formula, space group, system, functional, remark, result
monoclinic ZrBi3AgNa2S8, C2/m, -, HSE06, -, lattice constant a 13.72 Å; lattice constant b 7.967 Å; lattice constant c 8.104 Å; mass density 5.144 g/cm³; mean nearest-neighbour (NN) spacing 2.712 Å; β angle of the conventional unit cell 124.7 deg
rhombohedral ZnCuNiY, R3m, uniaxial strain ε = +1% along [11-20], r²SCAN, -, lattice constant a 4.158 Å; lattice constant c 13.48 Å; mass density 6.778 g/cm³; mean nearest-neighbour (NN) spacing 2.515 Å; min. Ni–1NN distance 2.427 Å; maximum first-shell Ni–neighbour separation r_max 2.993 Å
triclinic C8H6O4, P-1, under 1 GPa pressure, r²SCAN+D3(BJ), -, lattice constant a 6.493 Å; lattice constant b 6.940 Å; lattice constant c 7.920 Å; mass density 1.761 g/cm³; mean nearest-neighbour (NN) spacing 1.171 Å; min. C–1NN distance 1.076 Å
tetragonal SbSO, I4/mmm, -, r²SCAN, -, lattice constant a 3.817 Å; lattice constant c 14.30 Å; mass density 5.414 g/cm³; mean nearest-neighbour (NN) spacing 2.196 Å
tetragonal Cr2YSi2, I4/mmm, +2% (001) biaxial strain, GGA-PBEsol, -, lattice constant a 3.936 Å; lattice constant c 10.43 Å; mass density 5.121 g/cm³; mean nearest-neighbour (NN) spacing 2.538 Å; min. Cr–1NN distance 2.413 Å; maximum first-shell Cr–neighbour separation r_max 2.413 Å
triclinic C12H12Br2Cl2AuN2, P-1, -, r²SCAN+D3(BJ), -, lattice constant a 6.301 Å; lattice constant b 7.234 Å; lattice constant c 9.597 Å; mass density 2.669 g/cm³; mean nearest-neighbour (NN) spacing 1.312 Å; min. Cl–1NN distance 1.721 Å
rhombohedral Pd3Ni2Co, R32, -, GGA-PBEsol, -, lattice constant a 4.600 Å; lattice constant c 12.54 Å; mass density 10.74 g/cm³; mean nearest-neighbour (NN) spacing 2.590 Å
trigonal Ga2Pt2ScSr, P-3m1, -, r²SCAN, -, lattice constant a 4.394 Å; lattice constant c 7.413 Å; mass density 8.871 g/cm³; mean nearest-neighbour (NN) spacing 2.741 Å
Mg2Hg3ZnS6, P3m1, at 2 GPa, HSE06, -, lattice constant a 4.031 Å; lattice constant c 19.75 Å; mass density 5.427 g/cm³; mean nearest-neighbour (NN) spacing 2.443 Å; min. Hg–1NN distance 2.517 Å; maximum first-shell Hg–neighbour separation r_max 2.527 Å
tetragonal Ni5Mn4, I4/mmm, -3% (001) biaxial strain, GGA-PBEsol, not the ground state, lattice constant a 7.250 Å; lattice constant c 3.727 Å; mass density 8.702 g/cm³; mean nearest-neighbour (NN) spacing 2.372 Å; min. Ni–1NN distance 2.346 Å; maximum first-shell Ni–neighbour separation r_max 2.539 Å
rhombohedral GaInHf4C2, R-3m, -, r²SCAN, -, lattice constant a 3.296 Å; lattice constant c 42.98 Å; mass density 11.37 g/cm³; mean nearest-neighbour (NN) spacing 2.455 Å
Sc2PdSb3, P-4m2, -, r²SCAN, -, lattice constant a 3.924 Å; lattice constant c 8.879 Å; mass density 6.821 g/cm³; mean nearest-neighbour (NN) spacing 2.920 Å; min. Sb–1NN distance 2.775 Å; maximum first-shell Sb–neighbour separation r_max 3.439 Å
trigonal AlIn2N2P, P3m1, -, r²SCAN, -, lattice constant a 3.613 Å; lattice constant c 17.87 Å; mass density 5.186 g/cm³; mean nearest-neighbour (NN) spacing 2.101 Å
MgYCu2, P63/mmc, at 5 GPa, r²SCAN, -, lattice constant a 4.429 Å; lattice constant c 8.224 Å; mass density 5.713 g/cm³; mean nearest-neighbour (NN) spacing 2.687 Å; min. Mg–1NN distance 2.659 Å; maximum first-shell Mg–neighbour separation r_max 2.659 Å
tetragonal SnCu5Si, P4/mmm, uniaxial strain ε = -1% along [110], r²SCAN, -, lattice constant a 3.969 Å; lattice constant c 6.161 Å; mass density 7.947 g/cm³; mean nearest-neighbour (NN) spacing 2.453 Å; min. Cu–1NN distance 2.363 Å; maximum first-shell Cu–neighbour separation r_max 3.080 Å
orthorhombic Y4Sb3S, Pmm2, +0.5% (100) biaxial strain, r²SCAN, -, lattice constant a 4.245 Å; lattice constant b 7.328 Å; lattice constant c 7.419 Å; mass density 5.418 g/cm³; mean nearest-neighbour (NN) spacing 3.039 Å; min. Y–1NN distance 3.009 Å